{"formula": "NaAgSe", "sg": "No. 67", "xc": "SevenNet-0 (machine-learned potential)", "remark": "doubtful: it relaxed to a cell whose proportions differ from the given one's by over 8%", "atomic volume [A^3/atom]": 28.4}
{"formula": "ordered ZnSiAs1.5P0.5", "sg": "No. 5", "xc": "LC-ωPBE", "atomic volume [A^3/atom]": 20.1}